First-principles data

With GGA-PBEsol, we obtain for a (112̄0)-oriented hexagonal NbMoRuC surface in P6̄m2 (slab thickness = 7.5 Å) a surface energy of 2.9 J/m².
With BEEF-vdW, we obtain for the (10-11) surface of Mg2YAs2 in P-3m1 (13.1 Å film) (remark: doubtful: it includes the strain energy of another functional's geometry) a surface energy of 0.6 J/m².
With HSE, we obtain for Ge substituting for As (site 2 of 2) in a sheet of As2O3 (1 in 8) (remark: doubtful) an ionization potential of 6.5 eV.
With r²SCAN, we obtain for tetragonal MgCd₄O₅ in I4/m a volume of 12 Å³ per atom.